Calculated properties

Compound; System; Method; Remark; Thermochemical threshold energy at 0 K [eV]
reaction CHF=CF(g) + e⁻ → CHFC⁺(g) + F(g) + 2e⁻; parent molecule: 1,2-difluorovinyl radical; B2GP-PLYP-D3(BJ)//ωB97X-D3(BJ); not checked against measurements; 15.36
the gas-phase ion-pair formation e⁻ + C6H5F → C6H4F⁺ (SMILES Fc1[c]cccc1) + H⁻ + e⁻; parent molecule: fluorobenzene; r2SCAN-D4//ωB97X-D3(BJ); not checked against measurements; 12.99
electron-impact ion-pair formation from gas-phase P(OH)3 yielding P(OH)2⁺ and OH⁻; -; PBE0-D3(BJ)//ωB97X-D3(BJ); not checked against measurements; 10.00
gas-phase ion-pair formation e⁻ + GeMe2I2 → GeMeI2⁻ + CH3⁺ + e⁻; -; PBE0-D3(BJ)//ωB97X-D3(BJ); not checked against measurements; 10.11
CHClBr⁻ formation by electron attachment to gas-phase CHFClBr with loss of a neutral fluorine atom; -; CCSD(T)//ωB97X-D3(BJ); not checked against measurements; 3.02
gas-phase electron-impact dissociative ionization GaCl(OH)2 + e⁻ → Cl⁺ + Ga(OH)2 + 2e⁻; -; r2SCAN-D4//ωB97X-D3(BJ); not checked against measurements; 17.23
the gas-phase ion-pair formation e⁻ + InCl3(NH3) → InCl3⁻ + NH3⁺ + e⁻; -; CCSD(T)//ωB97X-D3(BJ); not checked against measurements; 8.97
dissociative ionization of gas-phase CF3CH2OCF2CHF2 by electron impact to give CHF2CF2OCHCF3⁺ + H + 2e⁻; parent molecule: 1,1,2,2-tetrafluoroethyl 2,2,2-trifluoroethyl ether; r2SCAN-D4//ωB97X-D3(BJ); -; 12.44
gas-phase dissociative ionization e⁻ + MgHEt → MgH⁺ + C2H5 + 2 e⁻; -; PBE0-D3(BJ)//ωB97X-D3(BJ); not checked against measurements; 9.29
gas-phase dissociative ionization e⁻ + ZrF4(thf) → ZrF4⁺ + THF + 2 e⁻; thf: tetrahydrofuran; PBE0-D3(BJ)//ωB97X-D3(BJ); not checked against measurements; 14.56
TaCl2⁻ formation by electron attachment to gas-phase TaHCl2 with loss of a neutral hydrogen atom; -; PBE0-D3(BJ)//ωB97X-D3(BJ); "not checked against measurements; a ground state's spin is unsure"; 1.63
dissociative ionization of gas-phase TaF2Cl2 by electron impact to give TaFCl2⁺ + F + 2e⁻; -; ωB97M-V//ωB97X-D3(BJ); not checked against measurements; 13.64